GaC in P-1 | r²SCAN+rVV10 | ρ 4.78 g/cm³ | formation energy with respect to competing phases 39 meV atom⁻¹ | cohesive energy 5.33 eV atom⁻¹ | DOS at the Fermi level 0.15 per eV per atom
YTiN in P4/nmm | r²SCAN | ρ 5.17 g/cm³ | formation energy with respect to competing phases 109 meV atom⁻¹ | cohesive energy 5.80 eV atom⁻¹ | DOS at the Fermi level 0.72 per eV per atom
ordered Zr$_{0.25}$Ti$_{0.75}$N in Pm$\bar{3}$m | r²SCAN | ρ 5.89 g/cm³ | formation energy with respect to competing phases 74 meV atom⁻¹ | cohesive energy 6.73 eV atom⁻¹ | DOS at the Fermi level 0.41 per eV per atom
In$_{2}$VAsSe$_{6}$ in P2/c | r²SCAN+rVV10 | ρ 5.40 g/cm³ | formation energy with respect to competing phases 101 meV atom⁻¹ | cohesive energy 3.47 eV atom⁻¹ | DOS at the Fermi level 0.52 per eV per atom
powellite (calcium molybdenum oxide) | r²SCAN | ρ 4.27 g/cm³ | formation energy with respect to competing phases -186 meV atom⁻¹ | cohesive energy 5.93 eV atom⁻¹ [observed: density 4.256 g/cm³ (powellite, tetragonal, X-ray)]
MgGe2VO6 in R-3 | r²SCAN+U | ρ 5.30 g/cm³ | formation energy with respect to competing phases 44 meV atom⁻¹
NaSmAu$_{5}$Al$_{6}$ in I4mm | r²SCAN | ρ 8.61 g/cm³ | formation energy with respect to competing phases 34 meV atom⁻¹ | DOS at the Fermi level 0.38 per eV per atom
Ba$_{3}$ZrO$_{5}$ in C2/c | r²SCAN | ρ 5.95 g/cm³ | formation energy with respect to competing phases 7 meV atom⁻¹ | cohesive energy 6.12 eV atom⁻¹
CoGa$_{2}$VTe$_{6}$ in C2/m | r²SCAN+rVV10 | ρ 6.14 g/cm³ | cohesive energy 3.43 eV atom⁻¹ | DOS at the Fermi level 0.304 per eV per atom
Zn$_{4}$AsTeSeI in I$\bar{4}$ | SCAN | ρ 5.35 g/cm³
CuCoAuSe$_{3}$ in P3m1 | r²SCAN+rVV10 | ρ 7.94 g/cm³ | formation energy with respect to competing phases 62 meV atom⁻¹ | cohesive energy 3.71 eV atom⁻¹ | DOS at the Fermi level 0.37 per eV per atom
ZrFeSi in P4/nmm | r²SCAN | ρ 6.20 g/cm³ | formation energy with respect to competing phases 5 meV atom⁻¹ | cohesive energy 5.71 eV atom⁻¹ | DOS at the Fermi level 0.47 per eV per atom
1T'-tungsten(IV) sulfide in P2$_{1}$/m | r²SCAN+rVV10 | ρ 7.39 g/cm³ | cohesive energy 5.58 eV atom⁻¹ | DOS at the Fermi level 0.304 per eV per atom [observed: WS2 (P63/mmc): cohesive energy 5.78 eV per atom; WS2 (hexagonal, P63/mmc): density 7.6 g/cm³ (298 K)]
CuAl$_{2}$O$_{4}$ (copper(II) aluminate) in P4$_{2}$/mcm | r²SCAN+U+rVV10 | ρ 3.72 g/cm³ | formation energy with respect to competing phases 195 meV atom⁻¹ [observed: CuAl2O4 (Fd-3m): density 4532 kg/m³ (293 K)]
RuReO$_{4}$ in P$\bar{4}$2$_{1}$m | r²SCAN | ρ 9.11 g/cm³ | formation energy with respect to competing phases 78 meV atom⁻¹ | cohesive energy 5.60 eV atom⁻¹ | DOS at the Fermi level 0.32 per eV per atom
Sc$_{2}$Mn$_{3}$Ni in R$\bar{3}$m | r²SCAN | ρ 5.43 g/cm³ | formation energy with respect to competing phases 20 meV atom⁻¹ | cohesive energy 3.96 eV atom⁻¹ | DOS at the Fermi level 0.89 per eV per atom
KScO2 in I-42d | r²SCAN | ρ 2.73 g/cm³ | formation energy with respect to competing phases 100 meV atom⁻¹ | cohesive energy 5.56 eV atom⁻¹ [observed: KScO2 (α-NaFeO2 type, R-3m): density 3.46 g/cm³ (powder)]
Ca$_{2}$TiVN$_{4}$ in P4mm | r²SCAN | ρ 3.72 g/cm³ | formation energy with respect to competing phases 85 meV atom⁻¹ | cohesive energy 5.55 eV atom⁻¹
Lu$_{12}$Mo$_{4}$Fe$_{18}$CoAl in P$\bar{3}$m1 | r²SCAN | ρ 10.06 g/cm³ | formation energy with respect to competing phases 37 meV atom⁻¹ | cohesive energy 4.69 eV atom⁻¹ | DOS at the Fermi level 0.72 per eV per atom
MgMn$_{2}$Rh$_{2}$P$_{4}$ in Cmcm | r²SCAN+rVV10 | ρ 5.67 g/cm³ | formation energy with respect to competing phases 125 meV atom⁻¹ | cohesive energy 4.46 eV atom⁻¹ | DOS at the Fermi level 0.23 per eV per atom
Ni$_{4}$GaAl$_{2}$ in I4/mmm | r²SCAN | ρ 7.34 g/cm³ | formation energy with respect to competing phases 48 meV atom⁻¹ | cohesive energy 4.58 eV atom⁻¹ | DOS at the Fermi level 0.44 per eV per atom
Cu$_{8}$Cd$_{2}$Fe$_{4}$Sc$_{2}$Sb$_{2}$O$_{21}$ in P1 | r²SCAN+U | ρ 5.65 g/cm³ | formation energy with respect to competing phases 49 meV atom⁻¹
LaZnSiSb in Pmmn | r²SCAN+rVV10 | ρ 6.21 g/cm³ | formation energy with respect to competing phases 80 meV atom⁻¹ | cohesive energy 4.07 eV atom⁻¹ | DOS at the Fermi level 0.20 per eV per atom
SiP$_{2}$O$_{7}$ (silicon diphosphate) in P6$_{3}$/m | r²SCAN | ρ 2.89 g/cm³ | formation energy with respect to competing phases 6 meV atom⁻¹ | cohesive energy 5.63 eV atom⁻¹ [observed: SiP2O7 (AIII, monoclinic, P21/c): density 3.046 g/cm³ (single crystal, X-ray density, X-ray diffraction)]